Q: What does TASK on r2SCAN geometries give for 4H-SiC (P63mc) with Pb on 1.56% of the C sites (7.6×10²⁰ cm⁻³) (periodic array of neutral dopants, site beside 4 Si (hexagonal), at the undoped r2SCAN lattice, site symmetry 3m, no spin-orbit coupling) (remark: not checked against measurements; another form is close in energy, and other methods may prefer it)?
A: The calculated mean energy of the Pb p level in the gap above the valence band edge is 1.03 eV, the calculated Pb p gap-state band bottom, measured from the valence-band maximum is 0.81 eV, the calculated top of the Pb p impurity level in the band gap, relative to the valence band maximum is 1.36 eV, the occupation of the in-gap Pb p state is 100 % and the lead share of the lead p level in the band gap is 33 %.